At the r2SCAN level, a (10-2)-oriented monoclinic Ti3VMo surface (P21/m, no. 11) shows a work function of 3.8 eV.

At the DD-RSH-CAM with spin-orbit coupling level, orthorhombic Rb2CuVS4 (Fddd, no. 70) shows a theoretical band gap of 3.6 eV.